crystal, symmetry, case, method, remark, result
Si on Al's site near the interface of Al2O3 on Si(001), -, "1.6 Å into amorphous Al2O3 from interface 2, the lower (001) face of Si against Al2O3, site bonded to 4 O", HSE06, one site in one model; shallow levels aren't counted, stable charge across the gap of Si 1 e
monoclinic gallia, -, "(Be_{Ga} + In_{Ga}) complex, charge 0, spin 1/2, on the Ga site with 4 O at a mean 1.84 Å and the Ga site with 6 O at a mean 2.00 Å, about C1 symmetry, nucleus: Be with 4 O at 1.61 to 1.84 Å, part of the defect, 1.84 Å from the atom with the most spin", DD-PBE0 on HSE06 geometries, -, isotropic ⁹Be hyperfine coupling a 2.87 MHz; axial ⁹Be hyperfine coupling b (A∥ = a + 2b) -1.21 MHz; quadrupole coupling eQVzz/h of ⁹Be 1.05 MHz; net spin on the atom (in its Voronoi cell) -0.007 electrons
a-In–Ga–Zn–O with cation ratio In:Ga:Zn = 3:2:1, -, "In atom (bonded to 5 O; 3.27 Å from the defect) at an O vacancy (charge +2; the missing O was bonded to 1 In, 2 Ga and 1 Zn; nearest metals In at 2.3 Å, Zn at 2.4 Å, Ga at 2.6 Å, Ga at 2.7 Å and Ga at 3.1 Å)", r2SCAN, "not checked against measurements; a learned potential made the glass; without the cell's charged background, about 0.2 eV higher per unit of positive charge; with the core hole its sign may differ", initial-state In 1s binding-energy shift (relative to its element's mean in the defect-free film) 0.25 eV; initial-state In 1s binding-energy shift (relative to the same atom without the defect) -0.20 eV
dinickel silicide, Pnma, "C atoms randomly occupying interstitial sites, 6.2 defects per 100 lattice sites", PBEsol, -, "root-mean-square displacement of the atoms from their lattice sites 0.12 Å; largest principal strain against the perfect crystal at equal volume (in any cell, uncertain by up to 2 points) 1.0 %; mean number of Si neighbors of an interstitial 2; mean number of Ni neighbors of an interstitial 4"
unpassivated germanium (100) in the p(2×2) tilted-dimer structure, -, "N atom (in C2H6N; bonded to 2 C, and to Ge of the surface) of reacted Ta(NMe2)5 (split into C8H24N4Ta (on Ge) and C2H6N (on Ge)), coverage = 0.78/nm2", r2SCAN ΔSCF on r2SCAN+rVV10 geometries, not checked against measurements; other products may be lower, "core-level N 1s binding-energy shift (relative to N bonded to 2 C and Ta in gaseous Ta(NMe2)5, a mean over 5 such atoms) -0.35 eV; initial-state part of the N 1s shift (relative to N bonded to 2 C and Ta in gaseous Ta(NMe2)5, a mean over 5 such atoms) 1.19 eV; final-state (screening) part of the N 1s shift (relative to N bonded to 2 C and Ta in gaseous Ta(NMe2)5, a mean over 5 such atoms) -1.54 eV"
bare anatase TiO2(101) surface, -, "ligand transfer O* + MoF6 → O-MoF5* + F*, which hands F to a top Ti atom (originally bonded to 5 O), simulation cell with a 1.55 nm² cross-section parallel to the surface", transition-state theory on HSE06-D3(BJ)//r2SCAN+rVV10, not checked against measurements; a barrierless path may exist; a lower path may exist, "log10 of the rate of crossing the barrier in s⁻¹ (from the gas at 1 Torr, per free site, 250 °C) 4.1; log10 of the rate of crossing the barrier in s⁻¹ (from the gas at 1 Torr, per free site, 350 °C) 3.7; log10 of the rate constant of crossing the barrier in s⁻¹ (from the adsorbed state, 150 °C) 9.3; log10 of the rate constant of crossing the barrier in s⁻¹ (from the adsorbed state, 250 °C) 9.9; log10 of the rate constant of crossing the barrier in s⁻¹ (from the adsorbed state, 350 °C) 10.2"
gallium(III) nitride, -, "(Cd_{Ga} + P_{N}) complex, charge 0, spin 1/2, about Cs symmetry, nucleus: N with 3 Ga at 1.90 to 1.92 Å and 1 Cd at 2.13 Å, 3.46 Å from the atom with the most spin, mean of 3 alike", PBEsol on HSE06 geometries, -, isotropic ¹⁴N hyperfine coupling a 3.04 MHz; axial ¹⁴N hyperfine coupling b (A∥ = a + 2b) 3.69 MHz; quadrupole coupling eQVzz/h of ¹⁴N -0.57 MHz; net spin on the atom (in its Voronoi cell) 0.071 electrons
amorphous oxide of In and Ga in the atomic ratio 2:1, -, "O atom (bonded to 1 In and 2 Ga; to 2 In and 2 Ga without the defect; 2.64 Å from the defect) at an O vacancy holding two H (charge +2; as one H on metal and a hydroxyl; the missing O was bonded to 1 In and 2 Ga; nearest metals Ga at 1.8 Å, Ga at 2.0 Å, In at 2.6 Å, In at 3.3 Å and In at 3.3 Å)", LAK on r2SCAN geometries, such values missed their lab check; a learned potential made the glass; includes a lasting rearrangement of the glass, quadrupole coupling C_Q of ¹⁷O 3.94 MHz
a-In2O3, -, "O atom (bonded to 3 In at 2.07 to 2.23 Å) (the lower in coupling of 2 such), melt-quench model no. 6, without defects", r2SCAN with semicore states, such values missed their lab check; a learned potential made the glass, quadrupole coupling C_Q of ¹⁷O 4.41 MHz
a-In–Ga–Zn–O with cation ratio In:Ga:Zn = 5:1:6, -, "Zn atom (bonded to 4 O; to 5 O without the defect; 2.53 Å from the defect) at an O vacancy (charge +2; the missing O was bonded to 4 Zn; nearest metals Zn at 2.5 Å, Zn at 2.6 Å, Zn at 2.6 Å, Zn at 2.9 Å and Zn at 3.0 Å)", HSE06 on r2SCAN geometries, such values missed their lab check; a learned potential made the glass, quadrupole coupling C_Q of ⁶⁷Zn 43.9 MHz
dissociation equilibrium [Sc(C2H7O7P2)(H2O)6]²⁺ ⇄ H⁺ + [Sc(C2H6O7P2)(H2O)5]⁺ + H2O in aqueous medium, -, "ligand, in any protonation state: 1-hydroxyethane-1,1-diphosphonate", PBE0-D3(BJ)/SMD//B3LYP-D4 with no outer waters and a literature proton hydration energy, the same calculation in ωB97M-V/SMD missed its lab check; the method's mean absolute error on like measurements is 4.1 log units, pKa at 25 °C -5.3
magnesia, -, "Tc_{Mg}, +1 charge state, total spin 1, point group close to D4h", DD-PBE0 on HSE06 geometries, -, net spin on all the Mg atoms 0.01 electrons; net spin on all the O atoms 0.33 electrons; net spin on all the Tc atoms 1.66 electrons